Within HSE06 (relaxed in HSE06), N occupying the oxygen site in underdense a-InGaZnO4 (ρ = 5.24 g cm⁻³) (O site, d(Ga–O) = 1.84, 1.84 Å and d(Zn–O) = 2.04 Å in the defect-free cell) (remark: a learned potential made the glass; not checked against measurements, and a related check on crystals missed; one site in one model) is found to have a correlation energy U including structural relaxation of 0.56 eV.